PBE+D3(BJ) gives NiCdO$_4$ in Amm2, no. 38 (at 15 GPa) a magnetic moment per atom of 0.03 Bohr magnetons per atom. PBE gives copper tungstate in P$\bar{1}$, no. 2 (+1.5% biaxial strain in the (010) plane) a magnetic moment per atom of 0.17 Bohr magnetons per atom.